DFT results

compound & case & method & remark & result \\
\hline
Ti substituting for Sc at the coincidence interface of Al3Sc(111) with N-terminated TiN(111) & one solute atom per 0.87 nm², matched at 1:4 surface cells, rotated by 0°, TiN strained by -3.4% and -3.4% & RPBE & not checked against measurements; an idealized interface, with no sites tried inside the TiN & segregation energy at the most stable site, relative to a substitutional site in bulk Al3Sc (negative = favorable segregation) -0.02 eV \\
W substituting for Sc at the coincidence interface of Al3Sc(111) with N-terminated WC-type TaN(0001) & one solute atom per 0.87 nm², matched at 1:4 surface cells, rotated by 0°, TaN strained by -1.6% and -1.6% & PBEsol & not checked against measurements; an idealized interface, with no sites tried inside the TaN & segregation energy at the most stable site, relative to a substitutional site in bulk Al3Sc (negative = favorable segregation) -0.42 eV \\
Ru substituting for Sc at the coincidence interface of Al3Sc(111) with Ru(0001) & solute on the most open Sc site, 0.87 nm² per solute atom, 3:13 surface-cell match, 16.1° rotation, Ru strain 2.7% and 2.7% & r²SCAN & not checked against measurements; an idealized interface, with no sites tried inside the Ru & segregation energy relative to a substitutional site in bulk Al3Sc (negative = favorable segregation) -0.34 eV \\
Co on the Sc site at the Σ11 (113)[1-10] symmetric tilt grain boundary in L1_2 Al3Sc & solute coverage of one atom per 1.11 nm² & RPBE & not checked against measurements & segregation energy at the most stable site, relative to a substitutional site in bulk Al3Sc (negative = favorable segregation) -0.87 eV \\
interfacial P replacing Sc in the CSL-matched Al3Sc(111)/AlN(000-1) interface with N-terminated wurtzite AlN & solute occupying an Sc site 2.2 Å from the interface plane, one per 1.16 nm², surface cells matched 4:13, rotated by 13.9°, AlN strained 3.2% and 3.2% & r²SCAN & not checked against measurements; an idealized interface, with no sites tried inside the AlN; the solute relaxes over 1 Å off that site & segregation energy relative to a substitutional site in bulk Al3Sc (negative = favorable segregation) -1.17 eV \\
W substituting for Al at the coincidence interface of Al3Sc(111) with Ti(0001) & substituting for Al 3.6 Å from the interface plane, one solute atom per 0.87 nm², matched at 1:4 surface cells, rotated by 0°, Ti strained by -1.6% and -1.6% & r²SCAN & not checked against measurements; an idealized interface, with no sites tried inside the Ti & segregation energy relative to a substitutional site in bulk Al3Sc (negative = favorable segregation) -0.02 eV \\